Calculated properties

1. PuLiFr2Br6 [No. 225]: r2SCAN+rVV10 electron DOS effective mass 8.5 m_0, electron effective density of states (Nc) at 300 K 6.2e+20 per cm³, energy difference from the first conduction band to the next with the same spin 0.01 eV, energy of the opposite-spin conduction band minimum above the CBM 1.67 eV, hole density-of-states effective mass 24 m_0, VB effective density of states at 300 K 3e+21 per cm³
2. Bi2Ba3F [No. 63]: r2SCAN+rVV10 F 2p electron count per atom (filled states) 5.7, centroid of the occupied F 2p PDOS (EF = 0) -6.39 eV
3. Au3PdBa2Sb4 [No. 115]: r2SCAN+rVV10 absorption cross section per particle volume (C_abs/V) for a small sphere immersed in water, 400 to 700 nm 18 μm²/μm³, absorption cross section per particle volume (C_abs/V) for a small sphere immersed in water, 700 to 1350 nm 9.1 μm²/μm³
4. Ba2N2At [No. 15]: r2SCAN+rVV10 enthalpy of formation -1.2 eV/atom
5. Y3Se2S2 [No. 12]: r2SCAN+rVV10 (remark: metallic, and in good metals electrons carry most of the heat) κe at 300 K (Wiedemann–Franz, PBEsol) 21 W/mK, B/G 1.54, speed of sound (longitudinal) 4.83 km/s, transverse speed of sound 2.85 km/s, Debye velocity 3.15 km/s, ΘD 318 K, minimum lattice thermal conductivity 0.67 W/mK
6. C12H12O2 [No. 14]: r2SCAN+rVV10 b-axis electron effective mass 1.2 m_0, electron m* at 2° relative to the c axis 1.4 m_0, effective electron mass at 2° to the a* axis 18 m_0
7. SiH2 [No. 11]: r2SCAN+rVV10 energy spacing of the two uppermost valence bands 0.15 eV
8. C10H14Br2Ru [No. 2]: r2SCAN+rVV10 shifted to the HSE06 gap direct absorption onset at α = 1 μm⁻¹ 3.50 eV, calculated absorption onset energy minus bandgap 0.04 eV, direct absorption onset at α = 10 μm⁻¹ 3.88 eV, linear absorption coefficient (direct transitions, 589 nm) 0.00 per μm, ideal solar conversion efficiency of a 0.5 micron thick PV cell without phonon-assisted absorption 1.3 %
9. YScTe2 [R-3m]: r2SCAN+rVV10 electric field gradient Vzz at Y -0.02 ×10²¹ V/m², electric field gradient Vzz at Sc -0.03 ×10²¹ V/m², electric field gradient Vzz at Te 0.13 ×10²¹ V/m², electric field gradient asymmetry η at the tellurium nucleus 0.00
10. VSnCrO6 [No. 102]: r2SCAN+U modulus of rigidity (G) 104 GPa, E 271 GPa, Poisson coefficient 0.29, mass density 5.56 g/cc, B 217 GPa, elastic anisotropy index Aᵁ 2.0
11. LiLaSn2 [Cmcm]: r2SCAN meta-GGA mean Bader effective charge QB of Li 0.83 e, mean Bader effective charge QB of La 1.43 e, mean Bader effective charge QB of Sn -1.13 e
12. Ga6Au2Pt [No. 71]: r2SCAN meta-GGA C44 25.4 GPa, C55 11.8 GPa, C66 27.6 GPa